r²SCAN run on orthorhombic BaZnTe2O7 (space group Ama2) finished: Ba-projected ⟨ω_ph⟩ = 95 cm⁻¹, Zn-projected ⟨ω_ph⟩ = 182 cm⁻¹, Te-projected ⟨ω_ph⟩ = 216 cm⁻¹, O-projected ⟨ω_ph⟩ = 433 cm⁻¹